We ran SevenNet-0 (machine-learned potential) on NaAg4Sb2 (space group #166) and found that its formation energy is -0.14 eV per atom.
We ran revPBE on Cd4ZnO5 (space group I4/m) and found that its formation energy is -1.06 eV per atom.